Calculated properties

At the DFT (r2SCAN) level, interstitial molecular N2 in amorphous indium zinc oxide (In:Zn = 5:1) (at a site beside a void where it rests at charge 0 as an N2 molecule, with N bonded to In at 2.53 Å, and N bonded to In at 2.57 Å, Fermi level at the conduction band minimum, against N2 gas) (remark: a learned potential made the glass; not checked against measurements; without dispersion; one site in one model; includes a lasting rearrangement of the glass) shows a defect formation energy, q = 0 of 1.01 eV.

According to r2SCAN+rVV10//rev-vdW-DF2, CCO(ads) on Ru(10-11) (remark: the same calculation in rev-vdW-DF2 missed its lab check) has an E_form (ref. CH4(g), H2O(g), H2(g)) of 2.36 eV.

At the DD-PBE0 level, N on O's site in amorphous InGaZnO4 of low density (5.53 g/cm³) (at an O site originally bonded to Zn at 1.96 Å, In at 2.05 Å, In at 2.07 Å, Fermi level at the conduction band minimum, against ½N2 and ½O2) (remark: a learned potential made the glass; not checked against measurements, and a related check on crystals missed; a single hole may be bound too weakly; one site in one model) shows a defect formation energy, q = 0 of 4.39 eV.

According to optB88-vdW//rev-vdW-DF2, Rh(acac) adsorbed on Al/Rh-terminated RhAl(110) (acac: acetylacetonate) (remark: the same calculation in rev-vdW-DF2 missed its lab check) has a formation energy referenced to solid Rh and gas-phase CH4, H2O and H2 of 4.47 eV.

At the HISS level, interstitial O near the interface of amorphous HfO2 on amorphous InGaZnO4 (1.4 Å into the amorphous InGaZnO4 from interface 1, bonded to 1 O at charge +2, bonded to 1 Ga + 3 Zn at charge -2, Fermi level at the VBM of amorphous InGaZnO4, against O2 molecules) (remark: one site in one model; includes a wider rearrangement of the stack; the defect moves or rebonds away from this site; not checked against measurements) shows a formation energy (q = -1) of 3.54 eV and a formation energy (q = -2) of 5.91 eV.

At the DFT (r2SCAN) level, a single F-for-O substitution in an amorphous oxide with cation composition In:Ga:Zn = 1:1:2 (O site originally coordinated by two Zn (1.92, 1.95 Å) and one In (2.11 Å), Fermi level at the CBM, referenced to ½F2 and ½O2) (remark: a learned potential made the glass; not checked against measurements; one site in one model; in a larger cell the conduction band may take its electrons; includes a lasting rearrangement of the glass) shows a defect formation energy, q = -1 of -0.10 eV.

At the rev-vdW-DF2 level, Co(PF2)(PF3) on Al/Co-terminated CoAl(110) (remark: this method missed its lab check; some starts fell apart, so it may be short-lived) shows a formation energy referenced to solid Co and gas-phase HF, PH3 and H2 of -4.60 eV.

According to RPBE//rev-vdW-DF2, cyclic CH(SiI)CHCHCHCH adsorbed on the Si-terminated TiSi(210) surface (lattice parameters b < c < a) (remark: the same calculation in rev-vdW-DF2 missed its lab check) has an E_f (vs. HI(g), SiH4(g), CH4(g), H2(g)) of 5.66 eV.

According to RPBE//rev-vdW-DF2, SiH2Br adsorbate on the silicon-terminated (112) face of tetragonal-phase WSi2 (remark: the same calculation in rev-vdW-DF2 missed its lab check) has an E_form (ref. SiH4(g), HBr(g), H2(g)) of -1.21 eV.

According to HISS, interstitial H near the interface of h-BN on monolayer MoS2 (0.5 Å into the h-BN from interface 1, bonded to 1 N at charge +1, bonded to 1 S at charge -1, Fermi level at the VBM of monolayer MoS2, against H2 molecules) (remark: one site in one model; not converged with the cell's size; not checked against measurements) has a formation energy (q = +1) of -0.82 eV.

At the HSE06 (relaxed in HSE06) level, fluorine incorporated in place of oxygen in an amorphous In-Ga-O network (In-to-Ga ratio of 1 to 5) (O site originally coordinated by two Ga (1.85, 1.86 Å) and one In (2.18 Å), Fermi level at the CBM, referenced to ½F2 and ½O2) (remark: a learned potential made the glass; not checked against measurements; one site in one model) shows a defect formation energy, q = +1 of -0.25 eV and a defect formation energy, q = -1 of 0.43 eV.

At the hybrid DFT (HSE06) level, interstitial Cl in amorphous In-Zn oxide (In:Zn = 1:1) (at a site where it rests at charge -1 as a chloride ion, with Cl bonded to In at 2.59 Å, Zn at 2.73 Å, Zn at 2.74 Å, In at 2.85 Å, Fermi level at the conduction band minimum, against ½Cl2) (remark: a learned potential made the glass; not checked against measurements; one site in one model) shows a defect formation energy, q = -1 of -0.53 eV.

At the r2SCAN+rVV10//rev-vdW-DF2 level, CHNH2/MoSi2(10-11) (hexagonal phase, Si termination) (remark: the same calculation in rev-vdW-DF2 missed its lab check) shows an E_form (ref. CH4(g), NH3(g), H2(g)) of 0.91 eV.

According to optB88-vdW//rev-vdW-DF2, CH3NCH(ads) on Cu(111) (remark: the same calculation in rev-vdW-DF2 missed its lab check) has an E_form (ref. CH4(g), NH3(g), H2(g)) of 2.84 eV.

At the r2SCAN+rVV10//rev-vdW-DF2 level, N(CH3)2 adsorbed on the ScSi (010) face terminated by scandium and silicon (c axis shortest, b axis longest) (remark: the same calculation in rev-vdW-DF2 missed its lab check) shows an E_form (ref. CH4(g), NH3(g), H2(g)) of 0.93 eV.

According to optB88-vdW//rev-vdW-DF2, hfac adsorbed on Ir(211) (hfac: hexafluoroacetylacetonate) (remark: the same calculation in rev-vdW-DF2 missed its lab check) has an E_f (vs. H2O(g), CH4(g), HF(g), H2(g)) of 7.41 eV.

At the HSE06 (relaxed in HSE06) level, interstitial O in amorphous In-Ga-Zn oxide (In:Ga:Zn = 5:1:6) (at a site where it rests at charge 0 as a peroxide ion, with O bonded to Zn at 2.00 Å, In at 2.18 Å, and O bonded to Zn at 2.05 Å, In at 2.20 Å, In at 2.34 Å, Fermi level at the conduction band minimum, against ½O2) (remark: a learned potential made the glass; not checked against measurements, and a related check on crystals missed; one site in one model) shows a defect formation energy, q = 0 of 1.08 eV.

At the RPBE//rev-vdW-DF2 level, Mo(cyclo[CCHCHCHCH]) adsorbed on Si-terminated Mo3Si(110) (remark: the same calculation in rev-vdW-DF2 missed its lab check) shows a reaction energy of formation from solid molybdenum, gaseous CH4 and gaseous H2 of 6.22 eV.

According to r2SCAN+rVV10//rev-vdW-DF2, cyclo[C(CHCH3)CCHCHCH]* on Ni/Si-terminated NiSi(111) (remark: the same calculation in rev-vdW-DF2 missed its lab check) has a formation energy referenced to gas-phase CH4 and H2 of 6.97 eV.

At the RPBE//rev-vdW-DF2 level, TiCl2 adsorbed on an aluminum-terminated γ-TiAl(110) slab (remark: the same calculation in rev-vdW-DF2 missed its lab check; may include the slab's own magnetism) shows a reaction energy of formation from solid titanium, gaseous HCl and gaseous H2 of -3.30 eV.

At the HISS level, a single N-for-O substitution in an amorphous oxide with cation composition In:Ga:Zn = 1:3:2 (O site originally coordinated by Ga (1.84 Å), Zn (1.88 Å) and In (2.22 Å), E_F at the CBM, referenced to ½N2 and ½O2) (remark: a learned potential made the glass; not checked against measurements, and a related check on crystals missed; one site in one model) shows a defect formation energy, q = +1 of 6.88 eV and a defect formation energy, q = -1 of 2.88 eV.

At the rev-vdW-DF2 level, AlH3F(ads) on Rh(111) (remark: this method missed its lab check) shows a reaction energy of formation from solid aluminum, gaseous HF and gaseous H2 of -4.46 eV.

According to optB88-vdW//rev-vdW-DF2, the Al(CH3CH(CH2)CH3)3Cl surface species on the Al-terminated (100) facet of RuAl (remark: the same calculation in rev-vdW-DF2 missed its lab check) has a formation energy referenced to solid Al and gas-phase CH4, HCl and H2 of 3.76 eV.

According to DFT (r2SCAN), oxygen vacancy (V_O) in the vicinity of the Al2O3/Al0.25Ga0.75N(0001) interface (3.0 Å deep in a-Al2O3 on Ga-face Al0.25Ga0.75N (0001), interface 1, 4 Al neighbours, Fermi level at the Al0.25Ga0.75N valence-band maximum, chemical potential from the O2 molecule) (remark: one site in one model; not checked against measurements) has a formation energy (q = +1) of 4.10 eV and a formation energy (q = 0) of 6.92 eV.

According to DFT (r2SCAN), O vacancy close to the Si(001)/SiO2 interface (depth 3.9 Å from interface 2 into amorphous SiO2, site bonded to 2 Si, E_F at VBM(Si), relative to gas-phase O2 molecules) (remark: one site in one model; not checked against measurements) has a formation energy (q = 0) of 5.63 eV.

According to HSE06 (relaxed in HSE06), a single N-for-O substitution in an amorphous oxide with cation composition In:Ga:Zn = 2:2:1 (O site, d(In–O) = 2.05, 2.07, 2.14 Å in the defect-free cell, E_F = E_CBM, chemical potentials from ½N2 and ½O2) (remark: a learned potential made the glass; not checked against measurements, and a related check on crystals missed; one site in one model) has a defect formation energy, q = +1 of 5.23 eV and a defect formation energy, q = -1 of 3.85 eV.

At the DD-PBE0 level, one added water molecule (whole or as two hydroxyls) in amorphous In-Zn oxide (In:Zn = 1:5) (at a site beside a void where it rests at charge 0 as two hydroxyls, with O bonded to Zn at 2.05 Å, Zn at 2.06 Å, Zn at 2.21 Å, and O bonded to Zn at 1.95 Å, Zn at 2.01 Å, Zn at 2.05 Å, Fermi level at the conduction band minimum, against water vapour) (remark: a learned potential made the glass; not checked against measurements, and a related check on crystals missed; without dispersion; one site in one model; includes a lasting rearrangement of the glass) shows a defect formation energy, q = 0 of -0.04 eV.

At the DFT (r2SCAN) level, a single F-for-O substitution in an amorphous oxide with cation composition In:Ga:Zn = 3:2:1 (O site, d(In–O) = 2.08, 2.13, 2.27 Å in the defect-free cell, E_F = E_CBM, chemical potentials from ½F2 and ½O2) (remark: a learned potential made the glass; not checked against measurements; one site in one model; in a larger cell the conduction band may take its electrons) shows a defect formation energy, q = -1 of -0.20 eV.

At the rev-vdW-DF2 level, Hf(N(CH3)2)3N adsorbed on Hf/N-terminated HfN(100) (remark: this method missed its lab check; the program warned about an electronic state) shows a formation energy referenced to solid Hf and gas-phase CH4, NH3 and H2 of 0.33 eV.

According to rev-vdW-DF2, OC(O)CHC(O)O(ads) on Pt(111) (remark: this method missed its lab check) has an E_form (ref. H2O(g), CH4(g), H2(g)) of 6.08 eV.

According to DD-PBE0, nitrogen incorporated in place of oxygen in an amorphous In-Ga-O network (In-to-Ga ratio of 3 to 1) (on a fourfold O site with Ga (1.89, 1.98 Å) and In (2.15, 2.45 Å) neighbors in the pristine host, Fermi energy at the conduction band edge, with respect to ½N2 and ½O2) (remark: a learned potential made the glass; not checked against measurements, and a related check on crystals missed; one site in one model) has a defect formation energy, q = +1 of 5.03 eV and a defect formation energy, q = -1 of 3.75 eV.

According to RPBE, the Al vacancy on fcc Al(311) (ideal cut) (remark: not checked against measurements) has a formation energy, with the bulk as the reference state of 0.18 eV.